Calculated properties

Q: What does r²SCAN give for Nb4RuPt3 [Pmmm]?
A: The absorption cross section per particle volume (C_abs/V) for a small sphere immersed in water, 400 to 700 nm is 10 μm²/μm³ and the absorption cross section per particle volume (C_abs/V) for a small sphere immersed in water, 700 to 1350 nm is 4.7 μm²/μm³.

Q: What does r²SCAN give for Sr3Au2Sn7 [P2/m]?
A: The L* is 82, the CIELAB a* is 1, the yellowness (b*) is 5 and the chroma C* is 5.

Q: What does r²SCAN give for Sm4HoN5 [I4]?
A: The electron DOS effective mass is 0.24 m₀, the effective conduction band density of states (300 K) is 2.9e+18 cm^-3, the splitting between the lowest and second-lowest conduction bands is 1.29 eV, the mh* is 0.54 m₀, the valence-band density-of-states effective mass is 1.3 m₀ and the valence-band effective DOS at 300 K is 3.5e+19 cm^-3.

Q: What does r2SCAN+rVV10 give for Tl3Nd2HoS6 [C2/m]?
A: The out-of-plane hole effective mass (⊥ ab) is 0.22 m₀, the mh* (∥ a) is 0.53 m₀ and the m*h,b is 0.53 m₀.

Q: What does r²SCAN give for SrSn [Cmcm]?
A: The Bader partial charge averaged over Sr sites is 1.33 e and the Bader partial charge averaged over Sn sites is -1.33 e.

Q: What does r²SCAN give for CsH5P2O6 [C2/c]?
A: The mean Bader atomic volume of cesium is 37.2 Å³, the mean Bader atomic volume of hydrogen is 5.2 Å³, the mean Bader atomic volume of phosphorus is 3.8 Å³ and the mean Bader atomic volume of oxygen is 18.9 Å³.

Task: estimate the r²SCAN result for WO3 [R-3c].
Answer: mean Bader atomic volume of tungsten 8.6 Å³ and mean Bader atomic volume of oxygen 14.3 Å³

Task: estimate the r²SCAN result for TaWB2 [Amm2].
Answer: mean Bader atomic volume of tantalum 11.8 Å³, mean Bader atomic volume of tungsten 13.9 Å³ and mean Bader atomic volume of boron 8.7 Å³